Simulation summary

formula & case & theory & mean NN distance [Å] & thickness d from the bottommost to the topmost atom [Å] & minimum distance d$_{min}$ from a substitution site to any atom in the rest of the slab [Å] \\
\hline
Ta$_{3}$W & slab model of the (110) surface, ~9 Å thick, outermost W replaced by Mo & PBEsol & 2.712 & 6.815 & 2.678 \\